DFT results

Formula	Case	Method	Remark	Hf 4f7/2 BE shift from the substrate signal [eV]	Initial-state Hf 4f7/2 chemical shift referenced to the substrate signal [eV]	Final-state term of ΔEB(Hf 4f7/2) relative to the substrate peak [eV]
bare (001) surface of monoclinic HfO2	surface Hf atom (bonded to 5 O, and to O of the adsorbate; 0.8 Å below the adsorbate-free surface's top heavy atom) beside reacted O3 (split into O2 (on Hf) and O (on Hf and O)), surface coverage 0.95 nm⁻²	r2SCAN ΔSCF on r2SCAN+rVV10 geometries	its lab check passed, but had no case like this; the surface is metastable, as it has a lower form; other products may be lower; less sure for a transition metal in a compound	-0.11	-0.28	0.17